With HISS, we obtain for V_N near the SiO2/GaN(1-100) interface (0.5 Å into GaN from interface no. 1, site having 3 Ga and 1 Si atoms as bonding partners) (remark: one site in one model; a metastable level in HSE06; the defect moves or rebonds away from this site; includes a wider rearrangement of the stack; the same calculation in HSE06 missed its lab check) a transition level above valence band of GaN (+3/+2) of 2.54 eV.

Calculations on C on Ga's site with added H near the interface of Al2O3 on GaN(0001) (1.3 Å into the GaN from interface 1, the Ga face, (0001), of GaN against Al2O3) with TASK (remark: one site in one model; a metastable level in HSE06; the passivant doesn't stay bonded at the defect; includes a wider rearrangement of the stack; the same calculation in HSE06 missed its lab check) yield a transition level above valence band of GaN (-1/-2) of 2.80 eV.

With hybrid DFT (HSE06), we obtain for a near-interface Si dangling bond (three N neighbours) with an extra O, Si3N4 on polar-face GaN (1.0 Å from the N-face GaN (000-1) interface (interface 2) into the amorphous Si3N4) (remark: one site in one model; a lower structure may be missing; the passivant also bonds to other atoms; its rebonding leaves an atom further out short of a bond; this method missed its lab check) a transition level above valence band of GaN (+1/-1) of 1.82 eV.